Formula; Space group; System; Theory; n (film, λ = 193 nm); Optical constant k of the film at 193 nm
Li2Ba6AgRe3N12; P21/m; gap: own, wavelength: 193, period: 100, width: 30, height: 150; r²SCAN with the gap of VASP's r²SCAN, with independent particles; 2.19; 1.21
Hf4C3Br2; P-3m1; gap: HSE06, wavelength: 193, period: 100, width: 30, height: 150; r²SCAN, with independent particles; 2.21; 1.37
CsCaInS3; Cmcm; gap: HSE06, wavelength: 193, period: 100, width: 30, height: 150; r²SCAN with the gap of HSE06, with independent particles; 2.42; 1.38
Rb8Ge4Sb4O3S13I4; P1; gap: HSE06, wavelength: 193, period: 100, width: 26, height: 150; r²SCAN+rVV10 with the gap of HSE06, with independent particles; 2.24; 1.18